Calculated properties

Crystal & Symmetry & System & Method & Density of states N(E) averaged over approximately E_F ± 0.2 eV [states/eV per atom] & Elastic strain energy [meV/atom] & Mean in-plane stress (negative in compression) [GPa] \\
\hline
Hf3TiIr4 & Imm2 & -1.5% biaxial strain in the (100) plane & HSE & 0.344 & 12.06 & -7.635 \\